Calculated properties

ordered RbTl2Ta0.5Nb0.5Se4 [P-42m, no. 111]
functional: HLE16
hole effective mass (harmonic mean over directions): 0.764 mₑ
median energy of optical excitations: 4.907 eV

Ba2S2Se2Ta [I4/mmm, no. 139], (100) surface, 7.2 Å slab
functional: DFT-HSE06
calculated VBM–CBM gap: 0.00 eV

Al3Co2Nb [P4/mmm, no. 123], (110) surface, 6.0 Å slab
functional: DFT-PBEsol
N(E) within ~0.2 eV of EF: 0.952 states/eV per atom

Mo4Nb2W [Fmm2, no. 42]
functional: DFT-PBEsol
Debye temperature from elastic wave velocities: 405.4 K

ordered Hf0.5Ti0.5NiSi [R3m, no. 160], point defect Va_Ni^{×} (next to 3 Hf, 4 Si and 1 Ti), 24-atom supercell, referenced to the pure elements
functional: AM05
remark: doubtful: it includes the strain energy of another functional's geometry
energy of formation: 1.77 eV

AuSrZn3 [I4mm, no. 107], point defect B_i^{×}, 25-site supercell
functional: MGGAC
N(E) within ~0.4 eV of EF: 0.437 states/eV per atom

Se10Sn4Ta [P-3m1, no. 164]
functional: optPBE-vdW
N(E) within ~0.4 eV of EF: 0.206 states/eV per atom

Al6As3P2Sb [Pm, no. 6], point defect S_P (site 2 of 2), substitution level 1/8
functional: DFT-HSE06
substitution energy: 0.64 eV

C5Hf3Ta2 [C2/m, no. 12], point defect Va_Hf^{×} (site 1 of 2), 30-atom supercell, referenced to the pure elements
functional: DFT-r2SCAN
energy of formation: 6.36 eV

Hf2Ti2SSe7 [P3m1], neutral Ti-on-Hf antisite (next to 3 S and 3 Se), 36-atom cell
functional: HISS
N(E) within ~0.4 eV of EF: 0.022 states/eV per atom

Mg3Zn3Se4Te2 [P3m1], As substituting for Te (site 1 of 2), 1 in 6
functional: DFT (LDA)
remark: doubtful
net spin magnetisation per cell: 0.336 μ_B
largest on-site spin moment: 0.114 μ_B

layered hexagonal MgMoN2, point defect Y_Mg, substitution level 1/8
functional: DFT-r2SCAN
remark: doubtful: the moment doesn't fit the electron count, so bands are partly filled on this k-mesh
net spin magnetisation per cell: 0.860 μ_B
largest on-site spin moment: 0.084 μ_B